Computed values

Formula, Symmetry, Method, Remark, Largest atomic moment [μB], Magnetisation [T], Size of the spin polarisation at Fermi level [%], Lead of parallel spins over the best other order [meV per magnetic atom]
LiWO₃, Cc, r²SCAN+U, the magnetic order is undecided, 0.48, 0.23, 100, 1
Mg₂VRh₅B₂, P4/mbm, r²SCAN, the magnetic order is undecided, 0.66, 0.00, 0.00, -2